First-principles data

Q: What does r²SCAN give for Li on Zr's site in HfZrO4 (space group P-1) (an ordered alloy) (remark: this charge state isn't settled)?
A: The Bader charge on Li for defect charge state q = +1 is 0.90 e, the Bader charge on Li for defect charge state q = -1 is 0.91 e and the Bader charge on Li for defect charge state q = -3 is 0.91 e.